Calculated properties

amorphous InGaZnO4 of low density (5.53 g/cm³), O atom (bonded to 2 In, 1 Ga and 1 Zn; 3.28 Å from the defect) at an O vacancy (charge 0; the missing O was bonded to 2 In and 2 Ga; nearest metals Ga at 1.7 Å, In at 1.8 Å, In at 2.4 Å, Ga at 2.5 Å and In at 3.3 Å) / HSE06 on r²SCAN geometries (remark: such values missed their lab check; a learned potential made the glass) / quadrupole coupling C_Q of ¹⁷O: 3.68 MHz